Calculated properties

* CuAu3Li16 (I4/m): HSE06 (remark: doubtful: it includes the strain energy of another functional's geometry) mixing enthalpy with respect to I4/m AuLi4 and I4/m CuLi4 0.225 meV atom⁻¹